Simulation summary

orthorhombic lanthanum gold gallium silicide (La₂Au₄Ga₃Si) [C222, orthorhombic], gold-site copper (site 1 of 3), site fraction 1/12
functional: DFT-r2SCAN
ΔE_sub: 0.65 eV

Heusler Ru₂MnSb, manganese-site scandium, site fraction 1/8
functional: vdW-DF-cx
remark: doubtful: it includes the strain energy of another functional's geometry
ΔE_sub: -2.19 eV

AlB2-type ScB2 [P6/mmm], W substituting for Sc, 1 in 8
functional: WC
remark: doubtful: it includes the strain energy of another functional's geometry
ΔE_sub: 0.08 eV

orthorhombic Au-Ga-Sn compound Au₂GaSn₂ [Cmc2₁, orthorhombic], gallium-site aluminum, site fraction 1/6
functional: r2SCAN+D3(BJ)
ΔE_sub: -0.16 eV

monoclinic cesium aluminum telluride (CsAlTe₂) [C2/c, monoclinic], tellurium-site selenium, site fraction 1/24
functional: PET-OMat-S (machine-learned potential)
ΔE_sub: -0.64 eV

tetragonal tantalum vanadium carbide (Ta₄VC₅) [I4/mmm, tetragonal], carbon-site oxygen (next to 6 Ta), site fraction 1/25
functional: DFT-HSE06
remark: doubtful: it includes the strain energy of another functional's geometry
ΔE_sub: -2.46 eV

rhombohedral ordered Ge₀.₀₆₂₅Si₀.₉₃₇₅ [R3, rhombohedral], silicon-site antimony (site 5 of 7), site fraction 1/30
functional: DFT-PBEsol
ΔE_sub: 0.59 eV

monoclinic ordered In₀.₅Ga₀.₅Sb [Pm, monoclinic], antimony-site silicon (site 5 of 6), site fraction 1/12
functional: PET-OMat-S+D3(BJ) (machine-learned potential)
ΔE_sub: 0.62 eV

orthorhombic indium gallium aluminum antimonide (InGaAl₂Sb₄) [Amm2, orthorhombic], gallium-site germanium (site 2 of 2), site fraction 1/4
functional: DFT-PBEsol
remark: doubtful
ΔE_sub: 0.91 eV

CaPd3V4O12 [Im-3], Ga substituting for V, 1 in 8
functional: WC
remark: doubtful: it includes the strain energy of another functional's geometry
ΔE_sub: 2.33 eV

tetragonal Mg-Pt-Ag compound Mg₃Pt₁₂Ag [P4/mmm, tetragonal], magnesium-site lithium (site 1 of 2), site fraction 1/6
functional: DFT-r2SCAN
ΔE_sub: 0.81 eV

trigonal Mg-Rh-Pt compound Mg₆Rh₂Pt [P-3m1, trigonal], rhodium-site copper, site fraction 1/8
functional: DFT-r2SCAN
ΔE_sub: 1.35 eV